Computed values

SOGGA11 predicts that Y₂Pd₃Pt₃Si [P1, no. 1] has an electronic DOS in a window of about ±0.4 eV centered on the Fermi energy of 0.311 states/eV per atom. PBEsol predicts that TiSi₂O₆ [Cc, no. 9] has a volume of 16 Å³ per atom. r2SCAN predicts that Ti₃Au₅ [P4/mmm, no. 123] has a volume of 17 Å³ per atom. PBEsol predicts that Sn₂GeSi₂ [C2/m, no. 12] has a formation energy from the elements of 0.1 eV/atom. r2SCAN predicts that Na₂UO₃ [C2/m, no. 12] has a volume of 14 Å³ per atom. r2SCAN gives Ti₄CrGa₃ [I4/mmm, no. 139] a volume of 15 Å³ per atom. optB88-vdW gives Sc₃Ge₂ [R3̄, no. 148] an electronic DOS in a window of about ±0.4 eV centered on the Fermi energy of 0.763 states/eV per atom. r2SCAN gives a Cu-on-Au substitution in Mn₂AuS₄ [Fd3̄m, no. 227] (1 in every 4 substituted) an electronic DOS in a window of about ±0.4 eV centered on the Fermi energy of 0.516 states/eV per atom, a spin polarization near the Fermi level of 19.86 %, a net magnetic moment of the simulation cell (spin only) of 25.99 Bohr magnetons and a max. atomic spin moment ms of 3.290 Bohr magnetons.